Simulation summary

ScAl₂N₃ (No. 71) by LDA => computed minimum direct band gap 2.091 eV
SrPtNi (Imma) by HSE06 => lowest zone-centre optic mode frequency (negative when imaginary) 83.13 1/cm
Y2Ag2Se3S (Cm), at 8 GPa by MACE-MPA-0 (machine-learned potential) => average volume per atom 22.3 A^3/atom
SrMgAu₂Zn₂ (No. 164) by OFR2 => average DOS within approximately ±0.2 eV of the Fermi level 0.398 states/eV per atom
Hf3Ge3N8 (R-3m) by r²SCAN+D3(BJ) => average volume per atom 11.6 A^3/atom
2H-CuAlO₂ (No. 194), -1% biaxial strain in the (11-20) plane by PET-OMat-S (machine-learned potential) => average lattice thermal conductivity at 300 K 48.80 W/m·K, in-plane (⊥ c) lattice thermal conductivity at 300 K 46.79 W/m·K, c-axis κ_lat at 300 K 52.84 W/m·K, Tr(κ_L)/3 at 300 K with zero isotopic mass variance 49.52 W/m·K [lab value: unstrained CuAlO2 (delafossite, R-3m): thermal conductivity 3.5 W/(m K) (298 K, bulk material), thermal conductivity 3.5 W/(m K) (298 K)]
AlAgCu₂ (No. 10), on the lattice of NiAgCu2 by HSE06 => average DOS within approximately ±0.2 eV of the Fermi level 0.216 states/eV per atom, avg. Fermi velocity v_F 11.97 10⁵ m/s
Ga₂MoWO₈F₂ (No. 115), +1.6% uniaxial strain along [100], other dimensions held by r2SCAN => computed minimum direct band gap 3.666 eV